low-density non-crystalline InGaZnO4 (mass density 5.24 g/cm³), In atom (bonded to 5 O; 3.95 Å from the defect) at interstitial H (charge -1; as a hydroxyl; nearest metals Ga at 2.4 Å, Zn at 2.8 Å, In at 2.9 Å, Ga at 3.0 Å and Ga at 3.2 Å) / LAK on r2SCAN geometries (remark: such values missed their lab check, which had only other elements; a learned potential made the glass; it may ionize in a larger cell; metals trap two of the electrons, and in HSE06 such forms are almost never as stable as charge +1; includes a lasting rearrangement of the glass) / ¹¹⁵In quadrupolar coupling constant C_Q -225 MHz